optB88-vdW//rev-vdW-DF2 gives the reaction CH3CH2I* → CH2CH2I* + H* on Mo(110) precovered with 10.7 F per nm² (1.12 nm² cell) (remark: the same calculation in rev-vdW-DF2 missed its lab check on clean surfaces' barriers; the layer has a lower arrangement that the search missed; the barrier may be too high, as the path starts above the reactants' lowest state; the layer rearranges into a higher form than its reference, and a lower one may exist) an energy barrier for the surface reaction from the adsorbed initial state of 1.05 eV.
optB88-vdW//rev-vdW-DF2 predicts that CH₃NH(ads) → CH₃N(ads) + H(ads) on Al-terminated D023-ZrAl₃(110) (remark: the same calculation in rev-vdW-DF2 missed its lab check) has an energy barrier for the surface reaction from the adsorbed initial state of 1.36 eV.
r²SCAN+rVV10 predicts that Ag(111) slab, initially bare, with S surface coverage of 1.2 atoms per square nanometre (cell area 0.86 nm²) has an average Bader partial charge on added S in an fcc hollow with 3-fold Ag coordination of -0.61 e and an average S-Ag bond length for added S at an fcc hollow site bonded to 3 Ag of 2.440 angstrom.
RPBE predicts that F segregated at the Σ5 (310)[001] symmetric tilt grain boundary in fcc Au (one impurity atom per 0.54 nm²) (remark: only its sign in r2SCAN was checked against measurements) has a Rice-Wang embrittlement energy per solute atom, signed negative for embrittlers and positive for cohesion enhancers, solute at its lowest-energy site on either fracture surface of -0.91 eV.
dielectric-dependent range-separated hybrid r²SCAN gives Ti_W in free-standing monolayer 2H-WS₂ under 2% biaxial compressive strain (remark: depends on the cell's size; such values missed their lab check) a charge-state transition level (+1/0) referenced to the VBM of 0.22 eV, a charge-state transition level (+1/0) under the CBM of 2.90 eV and a vacuum-referenced (+1/0) charge transition level of -6.14 eV.
RPBE//r²SCAN+rVV10 predicts that the etch step SOCl2(g) → Cl (on 1 Ga) + SOCl (on 1 P) (SOCl2 breaking its S-Cl bond) on bare GaP(110) surface (cell area 1.25 nm²) (remark: not checked against measurements) has a reactant adsorption energy before reaction (negative means binding) of 0.19 eV and a reaction energy ΔEr from the isolated reactants to the product of -0.66 eV.
r²SCAN molecular dynamics gives the recoil ejection of SiHO from the surface of Si₀.₅Ge₀.₅(100)-(2×1) with one H on each dimer atom, then O added at 3.3 per nm² (11.79 eV recoil along the outward surface normal applied to SiHO as a unit, bridging ligands included, 1 Si-Ge, 1 Si-O and 1 O-Si surface bonds, Si 1.36 Å beneath the topmost atom, 1.22 nm² supercell, T = 0 K, single MD trajectory) an atomic-sphere magnetic moment of the SiHO group at t = 7.86 fs of 0.00 μB, an atomic-sphere magnetic moment of the SiHO group at t = 16.75 fs of 0.00 μB, an atomic-sphere magnetic moment of the SiHO group at t = 28.75 fs of 0.00 μB, an atomic-sphere magnetic moment of the SiHO group at t = 43.75 fs of 0.00 μB, an atomic-sphere magnetic moment of the SiHO group at t = 63.25 fs of 0.33 μB and an atomic-sphere magnetic moment of the SiHO group at t = 88.75 fs of 0.41 μB.
HISS predicts that interstitial-type N defect near the boundary of non-crystalline Al₂O₃ on non-crystalline InGaZnO₄ (1.1 Å into the amorphous InGaZnO4 from interface 1, bonded to 1 Ga + 2 O at charge +3, bonded to 1 Al + 1 Ga + 1 O + 1 Zn at charge -1) (remark: one site in one model; not converged with the cell's size; the same calculation in HSE06 missed its lab check) has an effective correlation energy U (negative for negative-U behavior), charge state +2 of -0.78 eV.
DFT-r2SCAN predicts that a Ge dangling bond with three Ge back-bonds in the near-interface region of Ge(001) covered by SiO₂ (0.7 Å into the Ge from interface 1, total charge 0, reaction: Ge• + HCl → Ge-Cl + H) (remark: one path at one site in one model; the released atom ends up bonded, not free; an end point may not be fully relaxed; the reactants have a lower arrangement; not checked against measurements) has a formation energy of the initial state from the neutral dangling bond and gas-phase HCl of 0.62 eV.
RPBE on r²SCAN geometries gives a primary knock-on tungsten atom in WSe₂ (2H structure, 6-fold Se coordination, 150 atoms per simulation cell, 0 K, r2SCAN+rVV10 lattice, initial velocity ≈3° from [0001] and 48° from one of the atom's outgoing bond vectors, along a line missing the Se 4.9 Å ahead by 0.2 Å, single 17.2 eV recoil event) (remark: not checked against measurements) an excess potential energy ΔE_pot over the pristine lattice at the trajectory's highest-energy snapshot of 14.01 eV.
DFT-r2SCAN predicts that a Ga atom (bonded to 4 O; 3.48 Å from the defect) at an O vacancy holding one H (charge +1; as H on metal; the missing O was bonded to 1 In and 2 Ga; nearest metals Ga at 1.6 Å, Ga at 2.0 Å, In at 2.5 Å, Ga at 3.3 Å and Ga at 3.6 Å) in amorphous In-Ga oxide (In:Ga = 1:5) (remark: not checked against measurements; a learned potential made the glass; without the cell's charged background, about 0.2 eV higher per unit of positive charge; with the core hole its sign may differ) has a Ga 1s BE shift (initial state only) vs. mean Ga BE of the defect-free film of -0.03 eV and an initial-state gallium 1s core-electron binding energy minus that of the same atom without the defect of 0.10 eV.
DFT-r2SCAN gives an O atom (bonded to 3 In and 1 Zn at 1.92 to 2.64 Å) in a-InZnO (In:Zn = 2:1) (defect-free, melt-quenched sample 3) (remark: such values missed their lab check; a learned potential made the glass) a C_Q(¹⁷O) of 2.52 MHz and a quadrupole asymmetry parameter η of 0.32.
r²SCAN with a full core hole gives an O atom (neighbours Zn at 2.00 Å (which has 4 O), Zn at 2.02 Å (4 O), In at 2.21 Å (5 O), In at 2.34 Å (6 O)) in amorphous In-Ga-Zn oxide (In:Ga:Zn = 1:1:4) (defect-free, quenched sample 5, 1 eV broadening, energy scale calibrated to ZnO's measured peak) (remark: such values missed their lab check; a learned potential made the glass) an O K-edge absorption onset at a cross section of 0.25 Mb of 531.64 eV, a normalized first moment of the O K-edge XAS spectrum over 528–548 eV of 538.05 eV, an energy of the 1st of 2 peaks in the oxygen K-edge X-ray absorption spectrum of 533.2 eV and an energy of the 2nd of 2 maxima in the oxygen K-edge X-ray absorption spectrum of 536.7 eV.
HSE06 on r²SCAN+rVV10 geometries gives a single ZrS₂ sheet placed on a single polar sheet of CuGaP₂Se₆ (√3×√3/1×1 supercell, twist angle 30°, polar layer strained to match, its polarization pointing toward ZrS₂, which is on its Cu side) (remark: not checked against measurements) an energy of the ZrS₂ valence-band top with respect to the polar layer's valence-band top of -0.972 eV, an EV − E_vac for ZrS₂ (E_vac taken beneath the polar layer) of -7.399 eV, a CBO (ZrS₂ CBM minus polar-layer CBM) of -0.799 eV and a ZrS₂ conduction band edge position versus the vacuum level outside the polar layer's bottom surface of -5.371 eV.
DFT-HSE06 gives a Be-on-Ga substitution next to an Al-on-Ga substitution in monoclinic Ga₂O₃ (charge +1, spin 1, on the Ga site with 4 O at a mean 1.84 Å and the Ga site with 6 O at a mean 2.00 Å, about C1 symmetry, nucleus: Ga with 4 O at 1.81 to 1.93 Å, 3.37 Å from the atom with the most spin) (remark: the isotropic part lacks core polarization) a ⁶⁹Ga isotropic hyperfine coupling of -33.0 MHz and a ⁶⁹Ga anisotropic hyperfine parameter b (A∥ = a + 2b) of -0.56 MHz.
DFT-r2SCAN predicts that Mo replacing Si at the Si-terminated 3C-SiC(111)/C54 TiSi₂(001) coincidence interface (solute coverage of one atom per 0.59 nm², surface unit cells matched 3:7, relative rotation 10.7°, 1.6% and 1% strain on SiC, a < b < c setting) (remark: not checked against measurements; an idealized interface, with no sites tried inside the SiC) has an E_seg^FS, substitutional solute from bulk TiSi₂ to the TiSi₂ fracture surface (negative = bound) of -2.09 eV.
DD-r²SCAN predicts that B on Si's site in HfSiO4 [I41/amd] (net spin 1 μB at charge 0 and 0 μB at charge -1) has a charge-state transition level (0/−1) referenced to the VBM of 2.02 eV and a charge-state transition level (0/−1) under the CBM of 6.57 eV.
r²SCAN + one-dimensional multiphonon theory with HSE06 coupling gives a C substitutional next to a Bi substitutional in Si-I (total spin moment of 1 μB in the 0 charge state and 0 μB in the -1 charge state) (remark: from an extrapolated curve; other routes probably dominate; such values missed their lab check badly, and real capture can be far faster) a direct non-radiative multiphonon capture cross-section for holes at 300 K, defect initially in charge state -1 of 1.6e-21 cm².
r²SCAN+rVV10 gives one NH3 molecule in TiSi₂O₆ in non-crystalline form (at one cell's bottleneck, in a ring of 5 Ti, 7 Si and 12 O atoms, centred 1.95 Å from the nearest atom of the undisturbed glass, closest contact H to O 2.20 Å, at the transition state) (remark: a learned potential made the glass; a lower path may be missing) a highest harmonic normal-mode frequency of the gas species with the glass network fixed of 3550 cm⁻¹, an ω_harm of the guest (2nd highest mode, fixed host) of 3530 cm⁻¹, a guest harm. vib. freq. (3rd highest, glass fixed) of 3440 cm⁻¹, a harmonic vibrational frequency of the guest's 4th highest mode with the glass atoms frozen of 1650 cm⁻¹, a harmonic vibrational frequency of the guest's 5th highest mode with the glass atoms frozen of 1610 cm⁻¹ and a harmonic vibrational frequency of the guest's 6th highest mode with the glass atoms frozen of 1210 cm⁻¹.
PBEsol on r²SCAN+rVV10 geometries gives (001)-oriented polar orthorhombic Hf₀.₅Zr₀.₅O₂ (space group Pca2_1) between short-circuited (111)-oriented vanadium electrodes (thickness 8 cation planes, chemically ordered alloy, bcc-V strained in plane to the ferroelectric, atomically sharp interfaces, monodomain, polarization with respect to the cubic fluorite phase) (remark: the same calculation in HSE06 missed its lab check; an electrode reconstructed) a Schottky barrier for electrons ΦBn (P away from the contact) of 0.87 eV, a Φn (P pointing toward the interface) of 1.07 eV, a φBp at the interface where P points from the electrode into the film of 3.17 eV and a hole Schottky barrier height with polarization pointing toward the interface of 2.96 eV.
r²SCAN+rVV10 predicts that antipolar orthorhombic (Pbca) HfO2 with Y on 6.25% of the cation sites and Nb on 6.25% of the cation sites (clamped to the polar phase's (001) plane at 0% biaxial strain, in its own lowest orientation, one quasi-random Hf28Y2Nb2O64 cell) (remark: not checked against measurements) has a shortest cell edge in the pseudocubic setting of 5.008 angstrom, a middle pseudocubic lattice parameter of 5.030 angstrom and a longest cell edge in the pseudocubic setting of 5.240 angstrom.
DFT-r2SCAN gives an O atom (bonded to 4 In at 2.10 to 2.33 Å) in a-InGaO (In:Ga = 3:1) (defect-free, melt-quenched sample 6) (remark: such values missed their lab check; a learned potential made the glass) a C_Q(¹⁷O) of 1.55 MHz and a quadrupole asymmetry parameter η of 0.26.
PBE0-D3(BJ)/SMD//B3LYP-D4 predicts that the aqueous cleavage of the Ti-N bond of Ti(OOH)(OH)2-NHTi(OH)3 (a cluster model of titanium nitride in peroxide) by HO2⁻ (keeping its O-O bond) (1 M etchant, 3 extra explicit solvent waters, competing path to the lowest found, bond from metal to incoming group forms first) (remark: this method missed its lab check; the metal has fewer neighbors than in many solids, so may react far more easily than its film; the metal may hold too few waters; ωB97M-V's barriers on metals are below measured ones; forms with a further bridge, which can be much lower, were left out) has a Gibbs free energy barrier at 25 °C (largest rise from the reactants or any preceding minimum) of 59.0 kJ/mol.
transition-state theory with Eckart tunneling on PBE0-D3(BJ)//ωB97X-D3(BJ) gives the gas-phase formation of ScBr₂Cl and SiBr(CH₃)₃ from ScBr₃ and SiCl(CH₃)₃ via ligand exchange (remark: not checked against measurements; overstated, as the saddle lies below the reactants) a log10(k∞/cm³ molecule⁻¹ s⁻¹) at 100 °C of -14.7, a log10(k∞/cm³ molecule⁻¹ s⁻¹) at 200 °C of -14.8, a log10(k∞/cm³ molecule⁻¹ s⁻¹) at 300 °C of -14.9 and a log10(k∞/cm³ molecule⁻¹ s⁻¹) at 400 °C of -14.9.
LC-ωPBE-D3(BJ)/SMD//B3LYP-D4 with no outer waters gives the aqueous conversion of [Ce(C5HF6O2)(H2O)6]²⁺ (square antiprismatic, doublet, ligand bound by 2 carbonyl O) to [Ce(C5HF6O2)(H2O)7]²⁺ (capped square antiprismatic, doublet, ligand bound by 2 carbonyl O) (balanced by liquid water; ligand, in any protonation state: hexafluoroacetylacetonate) (remark: not checked against measurements) a ΔG°(25 °C) of 6.7 kJ/mol.
DFT-r2SCAN predicts that Zn diffusion along the Σ11 (113)[1-10] symmetric tilt grain boundary in fcc Ir (remark: this method missed its lab check) has an E_seg relative to the most stable bulk Ir site (negative = bound) of -0.24 eV.
LAK on r²SCAN geometries predicts that an O atom (bonded to 2 Ga and 1 Zn; to 2 Ga without the defect; 3.55 Å from the defect) at an O vacancy holding one H (charge +1; as H on metal; the missing O was bonded to 2 Ga and 1 Zn; nearest metals Ga at 1.7 Å, Zn at 3.0 Å, Ga at 3.0 Å, Ga at 3.2 Å and Ga at 3.5 Å) in a-GaZnO (Ga:Zn = 2:1) (remark: such values missed their lab check; a learned potential made the glass; includes a lasting rearrangement of the glass) has a C_Q(¹⁷O) of 5.54 MHz.
PBEsol on HSE06 geometries predicts that a Pt-on-In substitution in cubic InP [F4̄3m] (charge +1, spin 1, about Cs symmetry, nucleus: In with 4 P at 2.55 to 2.60 Å, 4.15 Å from the atom with the most spin, mean of 2 alike) (remark: the ground state is unsure) has a N↑ − N↓ in the atom's Voronoi cell of 0.022 electrons.
RPBE on r²SCAN geometries gives Be diffusion by exchange with a vacancy in TaTiN₂ [I4₁/amd] (ordered-alloy cell, substitutional defect at N as a complex with a N monovacancy) (remark: the same calculation in r2SCAN missed its lab check; diffusion in real samples may be far faster) an Ea for diffusion, equilibrium cv, vs. N₂ of 3.44 eV.
DFT-PBEsol predicts that the band of the symmetric Si-C stretch of CH3 bonded to Si (one mode per cell) at the reacting site after the step SiMe3(NMe2) → SiMe3* + NMe2* on clean Cu(100) surface (simulation cell of 1.0 nm²) (remark: not checked against measurements; the product may have lower forms) has a per-cell infrared absorption intensity for light polarized normal to the surface of 5.0 km/mol.
RPBE//r²SCAN+rVV10 gives the reaction Hf(HCOO)4* → Hf vacancy + Hf(HCOO)4(g) at a top Hf atom (originally bonded to 6 F) on amorphous HfOF₂ (a-HfOF₂) (cell area 1.39 nm²) (remark: not checked against measurements; one site of one small amorphous model) an energy change on desorption of the etch product of 0.50 eV.
RPBE on rescaled r²SCAN geometries gives a freestanding 1.08 nm (0001) film of Os [P6₃/mmc] (5-atomic-layer slab, ordered O adsorption on the top side at a coverage of 7.7 × 10¹⁴ atoms/cm², conduction along [112̄0] at 300 K) (remark: not checked against measurements) a ballistic conductance per unit width at E − EF = -0.2 eV of 14.4 G₀/nm, a ballistic conductance per unit width at E − EF = -0.1 eV of 14.6 G₀/nm, a ballistic conductance per unit width at E − EF = +0.1 eV of 15.7 G₀/nm and a ballistic conductance per unit width at E − EF = +0.2 eV of 16.0 G₀/nm.